Crystal & Symmetry & Case & Functional & Remark & Substitutional energy [eV] \\
\hline
Cs2SnCl4Br2 & I4/mmm & I substituting for Cl, 1 in 16 & hybrid DFT (HSE06) & - & 0.89 \\
chalcopyrite cadmium tin arsenide & - & Te_{Cd} defect, 1 of 8 replaced & DFT-PBEsol & - & 1.76 \\
Rh-Al compound Rh5Al & Cmmm, No. 65 & Zn_{Al} defect, 1 of 6 replaced & DFT (r2SCAN) & - & 1.42 \\
Al8PAs6Sb & Pmm2, No. 25 & Se_{Sb} defect, 1 of 4 replaced & DFT (LDA) & doubtful: it includes the strain energy of another functional's geometry & -0.58 \\